Computed values

low-density amorphous InGaZnO4 (4.75 g/cm³), O atom (bonded to 1 In and 2 Ga; 2.81 Å from the defect) at interstitial H (charge +1; as a hydroxyl; nearest metals Zn at 2.6 Å, In at 2.6 Å, In at 2.7 Å, Ga at 3.3 Å and Ga at 3.6 Å) by r2SCAN (remark: not checked against measurements; a learned potential made the glass; includes a lasting rearrangement of the glass; without the cell's charged background, about 0.2 eV higher per unit of positive charge; with the core hole its sign may differ) => initial-state ΔBE(O 1s) vs. the O mean in the defect-free film -0.33 eV, initial-state O 1s core-level binding energy shift relative to the same atom in the defect-free structure 0.20 eV
In-site As in free-standing InSe single layer by HSE06 (remark: such sites, shapes and spins missed their lab check) => net magnetic moment from spin at q = +2 0.0 μ_B, shortest As–Se bond length, charge state +2 2.40 Å, Bader net charge on arsenic in charge state +2 0.41 e, net magnetic moment from spin at q = +1 1 μ_B, shortest As–Se bond length, charge state +1 2.44 Å, Bader net charge on arsenic in charge state +1 0.34 e
cristobalite-like germanium diselenide (I-42d), Cr replacing Ge (CrGe), using elemental reference phases for the atomic chemical potentials by HSE06 (remark: a hybrid suits this metal reservoir poorly; not checked against measurements) => formation energy with the Fermi level at midgap 0.09 eV, most stable charge state with the Fermi level at midgap -1 e, formation energy at the VBM for charge state +1 0.36 eV, formation energy at the VBM for charge state 0 0.39 eV, formation energy at the VBM for charge state -1 1.33 eV, formation energy at the VBM for charge state -2 3.22 eV
bare TiN(100), surface Ti atom (bonded to 5 N, and to C of the adsorbate; 0.1 Å below the adsorbate-free surface's top heavy atom) beside intact adsorbed GaEt3, coverage 0.86 per nm² by PBEsol ΔSCF on r2SCAN+rVV10 geometries (remark: its lab check passed, but had no case like this; its calibration, in a metal, may not carry over) => Ti 2p3/2 core-electron binding energy (CEBE) from EF on a scale anchored to one measured line 454.81 eV
Ta5Sb4 (I4/m), r2SCAN-optimized geometry by PBEsol + Boltzmann transport with a constant relaxation time (remark: the same calculation in r2SCAN missed its lab check on Hall coefficients for a constant mean free path; a component's sign depends on the scattering that is assumed) => ordinary Hall coefficient R0 at 295 K in a weak field parallel to a (negative for electron-like carriers) -2.02 ×10⁻¹⁰ m³/C, ordinary Hall resistivity per unit field ρH/B at 295 K for weak B along c (negative for electron-like conduction) -12.2 ×10⁻¹⁰ m³/C, ordinary ⟨RH⟩ (295 K, B → 0, orientation average) -5.40 ×10⁻¹⁰ m³/C
zinc-blende Si0.5Ge0.5, interstitial Hf diffusion, an ordered alloy, path: the lowest for long-range travel, charge +1 by PBEsol (remark: a change of spin could lower the barrier; not checked against measurements) => E_mig 2.10 eV, ΔVm (> 0 if the migration barrier rises under compression) 11.8 Å3, biaxial strain sensitivity of the activation energy for migration, (001) plane, tension positive -74 meV/%, min. dE_m/dε over orientations (uniaxial stress ∥ [110], tensile ε > 0) -62 meV/%, maximum strain derivative of the migration barrier over orientations, uniaxial stress along [110] (tensile strain positive) -9 meV/%
rhodium (Rh) (Fm-3m), interstitial Ar (Ar_i), ground-state configuration, Ar in 4-fold Rh coordination, gaseous Ar as reservoir by PBEsol on rescaled r2SCAN geometries (remark: not checked against measurements; the small cell strains the interstitial, raising its energy) => solution energy E_sol excluding zero-point energy 12.49 eV, dissolution energy with r2SCAN zero-point correction 12.55 eV
amorphous Ga-Zn-O with Ga:Zn = 1:2, Zn atom (neighbours O at 1.87, 1.94 and 1.95 Å; nearest metal Zn at 2.98 Å; 2.09 Å from the defect) at an O vacancy (charge +1; the missing O was bonded to 1 Ga and 3 Zn; nearest metals Ga at 2.0 Å, Zn at 2.1 Å, Zn at 2.3 Å, Zn at 2.4 Å and Zn at 3.5 Å) by r2SCAN (remark: not checked against measurements; a learned potential made the glass; the isotropic part lacks core polarization; this form is never the stable one in HSE06) => zinc-67 isotropic hyperfine constant 38.5 MHz, ⁶⁷Zn hyperfine principal value (smallest in magnitude) 33.5 MHz, intermediate-magnitude principal value of the ⁶⁷Zn hyperfine tensor 36.7 MHz, largest-magnitude principal value of the ⁶⁷Zn hyperfine tensor 45.4 MHz
reaction Ru(CH3CH)Cp(CO)2* → RuCp(CO)2* + CH3CH* on Ru(10-15) by harmonic transition-state theory on optB88-vdW//rev-vdW-DF2 (remark: the same calculation in rev-vdW-DF2 missed its lab check on barriers) => log10 k_fwd (s⁻¹) at 200 °C 12.3, log10 k_fwd (s⁻¹) at 300 °C 12.3, log10 k_fwd (s⁻¹) at 400 °C 12.4, log10 of the reverse rate constant in s⁻¹ at 300 °C, per site at unit coverages -1.5
free-standing (100) slab of nonpolar orthorhombic (Pbcn) HfO2 with 6 cation layers, -1.5% biaxially strained bare slab, indexed to a 4.9 × 5.7 × 5.2 Å cell by r2SCAN+rVV10 (remark: not checked against measurements) => in-plane cation–anion polar displacement magnitude δ∥ at the film center 0.023 Å, out-of-plane polar displacement of cations relative to anions at the film centre (magnitude) 0.000 Å
β-Si3N4(0001) with 6.0 NH2 and 6.0 NH per nm², reaction N-H* + Sn(NMe2)4 → N-Sn(NMe2)3* + HNMe2 (first ligand exchange), 1.50 nm² cell by HSE06-D3(BJ)//r2SCAN+rVV10 (remark: r2SCAN+rVV10 missed its lab check on barriers; a higher saddle may lie on the way) => surface reaction barrier from the adsorbed reactant, E_act 1.09 eV, energy of the transition state above the separated reactants 0.13 eV, reverse activation energy from the adsorbed products 0.42 eV
Ir(111) (one adatom), reaction Ir* + Hhfac(g) → Ir(hfac)(g) + 0.5 H2(g) at the added Ir atom (originally bonded to 3 Ir), 1.59 nm² slab cell by r2SCAN+rVV10 (remark: not checked against measurements) => overall reaction energy, normalized per atom removed 3.50 eV
AlMe3 adsorbed on a free monolayer of WSe2, not dissociated, surface concentration 0.66E14 cm-2 by ωB97M-V//r2SCAN+rVV10 (remark: not checked against measurements) => adsorption energy referenced to ½ (AlMe3)2 -0.14 eV
a free-standing (101) film of 12 cation layers cut from polar orthorhombic (Pca21) Hf0.5Zr0.5O2, polar axis c, Hf and Zr in alternate planes, bare by r2SCAN+rVV10 (remark: not checked against measurements; it may have no barrier to the lower form; only metastable) => film-center polar displacement along the bulk polar direction divided by the bulk polar displacement 58 %, in-plane cation–anion polar displacement magnitude δ∥ at the film center 0.170 Å, cation off-centring towards the positive face, measured relative to the anions at the film centre 0.062 Å
C54 TiSi2(001) / one sheet of graphene / C54 TiSi2(001) junction, listed from the bottom up, matched at 1:4:1 surface cells, strained by up to 1.8%, each crystal's close-packed rows turned from the last one's by 29° then 29°, with a the shortest axis and c the longest, taking the sheet's zigzag rows by PBEsol + Landauer transport (remark: the same calculation in r2SCAN missed its lab check on sharp joins of pure metals; an idealized interface) => AR 7.44 fΩ m², average electron reflection coefficient 79.5 %, Landauer–Büttiker conductance per unit area 0.1069 ×10¹⁵ S/m²
adsorbate-free Mo(110), surface Mo atom (bonded to H and 10 Mo, and to Si of the adsorbate; 0.1 Å above the adsorbate-free surface's top heavy atom; one of 3 alike) beside the adsorbed product of the step SiH3* → SiH2* + H* (earlier: SiH4 dissociates at its bond to H), coverage 0.89 × 10¹⁴ cm⁻² by r2SCAN ΔSCF on r2SCAN+rVV10 geometries (remark: its lab check passed, but had no case like this; the product may have lower forms) => Mo 3d5/2 core-electron binding energy (CEBE) from EF on a scale anchored to one measured line 227.71 eV, binding energy offset of the molybdenum 3d5/2 photoemission peak from the substrate's own peak -0.18 eV, Mo 3d5/2 CLS in the initial-state approximation, relative to the substrate peak -0.12 eV, screening component of the substrate-referenced molybdenum 3d5/2 binding-energy shift -0.06 eV
shorted FeCAP made of (001)-oriented Pca21 Hf0.5Zr0.5O2 and (0001)-oriented, boron-terminated TiB2 electrodes, 8-cation-plane slab with ordered cations, TiB2 in the AlB2 structure epitaxially strained to the slab, atomically abrupt contacts, no domain walls, zero of polarization at cubic fluorite by TASK on r2SCAN+rVV10 geometries (remark: the same calculation in r2SCAN+rVV10 missed its lab check; includes any change in the interface's bonding) => electron barrier change ΔΦn upon polarization switching (away from the electrode minus toward it) -0.73 eV
amorphous In-Ga oxide (In:Ga = 1:2), O atom (bonded to 3 Ga at 1.82 to 1.96 Å), defect-free, quenched sample 1 by HSE06 on r2SCAN geometries (remark: such values missed their lab check; a learned potential made the glass) => ¹⁷O quadrupolar coupling constant C_Q 5.00 MHz
(010) surface of YF3, reaction Y(acac)* + F* + Hacac(g) → Y(acac)2* + HF(g) at a top Y atom (originally bonded to 8 F), 1.66 nm² slab cell by rev-vdW-DF2//r2SCAN+rVV10 (remark: not checked against measurements; a state may be metastable) => reaction energy for uptake of the ligand 0.19 eV
Cu2O(111) at zero adsorbate coverage, reaction Cu* + CH3COOH(g) → Cu vacancy holding 1 H + Cu(CH3COO)(g) at a top Cu atom (originally bonded to 1 O), 1.24 nm² slab cell by r2SCAN+rVV10 (remark: this method missed its lab check on which materials etch; its electronic state is in doubt) => overall reaction energy, normalized per atom removed 2.41 eV
perovskite-phase NaNbO3, stress-free, space group Cc, pseudocubic axes a ≤ b ≤ c by PBEsol on r2SCAN+rVV10 geometries (remark: this method missed its lab check; functionals give different space groups) => clamped-ion permittivity ε∞,a 5.33, b-axis optical permittivity 5.32, optical dielectric constant along the c axis 5.32
clean Si(001)-(2×1) surface, reaction GeH2(g) → GeH2* (addition to dangling bonds; the Ge atom bridges the two sites) at the two atoms of one dimer (bare Si and bare Si), in-plane supercell area 2.36 nm² by r2SCAN+rVV10 (remark: not checked against measurements) => reaction energy relative to the separated reactants -3.11 eV
a-MoO3 surface (4.1 OH nm⁻²) representing the native oxide of molybdenum, tetrakis(dimethylamido)hafnium adsorbed on a full inhibitor layer of (dimethylamino)trimethylsilane (bound by SiMe3(NMe2) + H* → SiC3H9* + C2H7N; 2.7 per nm²), in-plane cell area 1.46 nm² by rev-vdW-DF2//r2SCAN+rVV10 (remark: not checked against measurements; one patch of a glass that a learned potential made) => E_ads of the molecule (negative = bound) -0.68 eV
bixbyite indium oxide, vacancy-F pair (VO–FO), charge +1, atom: In with 4 O at 2.12 to 2.28 Å and 1 F at 2.52 Å, 1.9 Å from the defect by PBEsol ΔSCF on r2SCAN geometries (remark: such values missed their lab check, which had only other elements; less sure, as charge may have moved towards the hole) => ΔEB(In 3d) relative to the same site in the perfect lattice 0.29 eV, In 3d core-level shift with respect to the site-averaged pristine bulk value 0.30 eV